Calculated properties

| Compound | Method | Remark | Result |
|---|---|---|---|
| monoclinic HfZrO4(001) [ferroelectric hafnia (100)] deposited on aragonite-type LaBO3(101) | r²SCAN+rVV10 | - | separation work 1.47 J m-2; minimum distance across the interface d_min 1.55 Å; dipole-induced potential shift at the interface 1.57 eV |
| body-centered tetragonal In(110) deposited on cubic SrN2O6(100) | r²SCAN+rVV10 | this method failed a lab check: work of separation | separation work 0.200 J m-2 |
| cubic Ir(111) deposited on orthorhombic Si2CN4(100) | r²SCAN+rVV10 | this method failed a lab check: work of separation | separation work 2.04 J m-2 |
| cubic BaZrO3(100) deposited on orthorhombic SrZrO3(010) | r²SCAN+rVV10 | - | separation work 2.82 J m-2; minimum distance across the interface d_min 2.08 Å; dipole-induced potential shift at the interface 1.38 eV |